{"formula": "Si(110):H, one H on each top Si atom, after substituting I for 9.6 H per nm²", "case": "simulation cell with a 1.25 nm² cross-section parallel to the surface", "xc": "r²SCAN+rVV10", "remark": "a rebuilt layer, which a real surface needn't reach", "no. of broken back bonds (whole cell)": 3}
{"formula": "reorganized amorphous SiO2 surface with free OH sites after HCl adsorption to a coverage of 0.7 nm⁻²", "case": "simulation cell with a 1.45 nm² cross-section parallel to the surface", "xc": "r²SCAN+rVV10", "remark": "a rebuilt layer, which a real surface needn't reach; one patch of a glass that a learned potential made", "no. of broken back bonds (whole cell)": 6}
{"formula": "initially clean Ru(10-10) after adsorption of 26.2 F atoms per nm²", "case": "simulation cell with a 0.92 nm² cross-section parallel to the surface", "xc": "r²SCAN+rVV10", "remark": "a rebuilt layer, which a real surface needn't reach; its electronic state is in doubt; r2SCAN+rVV10's magnetism here may be an artefact", "no. of broken back bonds (whole cell)": 25}
{"formula": "initially bare Nb(110), after adsorbing 9.8 H per nm²", "case": "0.92 nm² cell", "xc": "r²SCAN+rVV10", "no. of broken back bonds (whole cell)": 0}
{"formula": "reconstructed fluorinated monoclinic HfO2(-111) surface bearing F, after adsorption of 3.1 HF/nm²", "case": "simulation cell with a 1.31 nm² cross-section parallel to the surface", "xc": "r²SCAN+rVV10", "remark": "a rebuilt layer, which a real surface needn't reach", "no. of broken back bonds (whole cell)": 9}
{"formula": "initially clean Au(100) after adsorption of 0.7 S atoms per nm²", "case": "simulation cell with a 1.34 nm² cross-section parallel to the surface", "xc": "r²SCAN+rVV10", "no. of broken back bonds (whole cell)": 0}
{"formula": "reconstructed hydroxylated tetragonal SrTiO3(001) with SrO termination, μ2-OH bridging two Sr plus lattice OH, after substitution of 6.6 OH/nm² by F", "case": "simulation cell with a 1.21 nm² cross-section parallel to the surface", "xc": "r²SCAN+rVV10", "no. of broken back bonds (whole cell)": 0}
{"formula": "hydroxyl-terminated anatase TiO2(001) (4.7 μ1-OH nm⁻²) after HF adsorption at 4.7 nm⁻²", "case": "simulation cell with a 1.28 nm² cross-section parallel to the surface", "xc": "r²SCAN+rVV10", "remark": "a rebuilt layer, which a real surface needn't reach", "no. of broken back bonds (whole cell)": 2}
{"formula": "Cl-terminated Ge(100)-(2×1) (one Cl on each dimer atom) after adsorption of 0.8 O per nm²", "case": "simulation cell with a 1.28 nm² cross-section parallel to the surface", "xc": "r²SCAN+rVV10", "remark": "a rebuilt layer, which a real surface needn't reach", "no. of broken back bonds (whole cell)": 1}
{"formula": "initially clean Cu(111) after adsorption of 18.2 Br atoms per nm²", "case": "simulation cell with a 0.66 nm² cross-section parallel to the surface", "xc": "r²SCAN+rVV10", "remark": "a lower structure may exist; a rebuilt layer, which a real surface needn't reach", "no. of broken back bonds (whole cell)": 38}
{"formula": "hydroxylated α-Al2O3(1-102), with 4.1 terminal OH and 4.1 bridging OH per nm², after adsorbing 3.3 HCl per nm²", "case": "simulation cell with a 1.22 nm² cross-section parallel to the surface", "xc": "r²SCAN+rVV10", "remark": "the starting surface has a lower form", "no. of broken back bonds (whole cell)": 0}
{"formula": "initially bare m-WO3(001) after substitution of 0.9 O/nm² by 2 F per O removed", "case": "simulation cell with a 1.08 nm² cross-section parallel to the surface", "xc": "r²SCAN+rVV10", "no. of broken back bonds (whole cell)": 0}
{"formula": "a rearranged form of bare β-Si3N4(0001), after replacing 2 N by 3 O at 2.7 places per nm²", "case": "1.50 nm² cell", "xc": "r²SCAN+rVV10", "remark": "a rebuilt layer, which a real surface needn't reach", "no. of broken back bonds (whole cell)": 5}
{"formula": "initially clean Ir(100) after adsorption of 0.9 S atoms per nm²", "case": "simulation cell with a 1.18 nm² cross-section parallel to the surface", "xc": "r²SCAN+rVV10", "no. of broken back bonds (whole cell)": 0}
{"formula": "initially bare InP(110), after adsorbing 6.1 HCl per nm²", "case": "1.47 nm² cell", "xc": "r²SCAN+rVV10", "remark": "a rebuilt layer, which a real surface needn't reach", "no. of broken back bonds (whole cell)": 3}
{"formula": "restructured fluorinated hexagonal La2O3(0001) bearing F, with 3.3 HF nm⁻² adsorbed", "case": "simulation cell with a 1.20 nm² cross-section parallel to the surface", "xc": "r²SCAN+rVV10", "remark": "a rebuilt layer, which a real surface needn't reach", "no. of broken back bonds (whole cell)": 15}